First-principles data

| crystal | system | theory | remark | quadrupole coupling C_Q of ⁷¹Ga [MHz] | field-gradient asymmetry η |
|---|---|---|---|---|---|
| low-density non-crystalline InGaZnO4 (mass density 4.75 g/cm³) | Ga atom (bonded to 4 O at 1.77 to 1.89 Å), non-defective cell, melt-quench realization 3 | r2SCAN meta-GGA | such values missed their lab check; a learned potential made the glass | -22.3 | 0.60 |